Simulation summary

The Hf-S pair (Hf_Si–S_O) in alpha-quartz silicon dioxide (P3221, no. 154) (charge -1, spin 1/2, about C1 symmetry, nucleus: Si with 3 O at 1.64 to 1.66 Å and 1 S at 2.06 Å, 3.03 Å from the atom with the most spin) was studied in hybrid DFT (HSE06) (remark: this charge is never the stable one; the isotropic part lacks core polarization), where its isotropic hyperfine constant a(²⁹Si) equals -34.3 MHz and its ²⁹Si dipolar hyperfine coupling T (A∥ = a_iso + 2T) equals -13.2 MHz.

Within DD-PBE0 on HSE06 geometries, Lu on Hf's site next to Si on Hf's site in monoclinic HfO2 (P21/c) (charge 0, spin 1/2, about C1 symmetry, nucleus: Si with 5 O at 1.67 to 1.84 Å, part of the defect, 2.95 Å from the atom with the most spin) (remark: a lower, rearranged state exists; the isotropic part lacks core polarization) is found to have an isotropic hyperfine constant a(²⁹Si) of 18.1 MHz and a ²⁹Si dipolar hyperfine coupling T (A∥ = a_iso + 2T) of -0.41 MHz.